Calculated properties

At the rev-vdW-DF2 level, CH3N(C)CH2CN(CH)CH3/Co(0001) shows a minimum adsorbate–surface C–Co distance of 1.80 angstrom, a minimum adsorbate–surface N–Co distance of 2.08 angstrom, a max. C-N bond length (adsorbate) of 1.47 angstrom and an internal C-C bond length of the adsorbate of 1.53 angstrom. At the rev-vdW-DF2 level, Al/Co-terminated CoAl(110) with adsorbed CH3CHO shows a minimum adsorbate–surface C–Co distance of 2.03 angstrom, a minimum adsorbate–surface H–Co distance of 1.60 angstrom, a minimum adsorbate–surface O–Al distance of 1.91 angstrom, a minimum adsorbate–surface O–Co distance of 2.02 angstrom, a max. C-H bond length (adsorbate) of 1.26 angstrom and an internal C-C bond length of the adsorbate of 1.52 angstrom. According to rev-vdW-DF2, CH3N(CH2)CH2CH2N(CH3)CH3 adsorbed on the Si-terminated CoSi2(111) surface has a minimum adsorbate–surface C–Co distance of 2.08 angstrom, a minimum adsorbate–surface N–Si distance of 1.99 angstrom, a max. C-N bond length (adsorbate) of 1.52 angstrom and an internal C-C bond length of the adsorbate of 1.52 angstrom.